{"formula": "InGaZnO4 quenched into the amorphous state at 3 K ps⁻¹", "case": "O atom (bonded to 1 In, 1 Ga and 1 Zn; to 2 In, 1 Ga and 1 Zn without the defect; 1.84 Å from the defect) at interstitial H (charge -1; as a hydroxyl; nearest metals Zn at 2.3 Å, Ga at 2.3 Å, In at 2.5 Å, Ga at 2.8 Å and In at 2.8 Å)", "xc": "r2SCAN meta-GGA", "remark": "not checked against measurements; a learned potential made the glass; it may ionize in a larger cell; metals trap two of the electrons, and in HSE06 such forms are almost never as stable as charge +1; without the cell's charged background, about 0.2 eV higher per unit of positive charge; with the core hole its sign may differ", "O 1s BE shift (initial state only) vs. mean O BE of the defect-free film [eV]": -0.19, "O 1s binding energy shift in the initial-state approximation, relative to the same atom without the defect [eV]": -0.26}